First-principles data

formula; space group; case; theory; remark; result; measured
alpha-beryllium monoxide; -; Ag at an interstitial site (Ag(i)); DD-RSH-CAM; "a lower state may be missing; the carriers may be the host's own; less sure for a partly filled d or f shell; a charge may not be stable; the host's gap may be too wide; this method missed its lab check"; "transition level above valence band (+3/+2) 1.02 eV; transition level below conduction band (+3/+2) 10.64 eV"; -
bixbyite In2O3; Ia-3; F on O's site next to a vacancy of In, on the In site with 6 O neighbours at a mean 2.19 Å, net spin 2 μB at charge +2 and 1 μB at charge +1; DD-r2SCAN; the same atoms are lower as another defect; "transition level above valence band (+2/+1) 1.17 eV; transition level below conduction band (+2/+1) 2.35 eV"; -
zinc blende indium monophosphide; -; In-site Ni (NiIn), lowest-energy configuration for each charge state; DD-r2SCAN; -; "transition level above valence band (0/-1) 0.39 eV; pressure coefficient of the transition level's height above the valence band (0/-1) 15 meV/GPa; pressure coefficient of the transition level's depth below the conduction band (0/-1) 73 meV/GPa"; InP (F-43m): defect level above the valence band 0.48 eV (for Ni, first acceptor, isolated substitutional, DLTS)
alpha-aluminium oxide; -; Al-site W (WAl), total spin moment of 0 μB in the -3 charge state and 1 μB in the -4 charge state; HISS; "one charge is never the lowest (negative U); an unsure charge correction; a lower state was found; this method missed its lab check"; "transition level above valence band (-3/-4) 8.05 eV; transition level below conduction band (-3/-4) 1.39 eV"; -